Simulation summary

With r2SCAN meta-GGA, we obtain for the Hf_Mg defect in rock-salt MgO (substituted fraction x = 1/27) a net magnetic moment of the simulation cell (spin only) of 1.926 μ_B.
Calculations on the Ge_Al defect (site 2 of 2) in Al3GaCo4 (Pmmm, No. 47) (substituted fraction x = 1/12) with r2SCAN meta-GGA yield an energy of substitution of 1.3 eV.
With DFT (PBEsol), we obtain for the V_Ru^× defect in Ru2PrGe2 (I4/mmm, No. 139) (relative to the pure elements, supercell of 25 atoms) an energy of formation of 1.4 eV.
Calculations on the Co_Ir defect in pyrite-type IrO2 (substituted fraction x = 1/16) with BLYP yield a D(E) averaged from about 0.4 eV below to about 0.4 eV above EF of 0.623 states/eV per atom.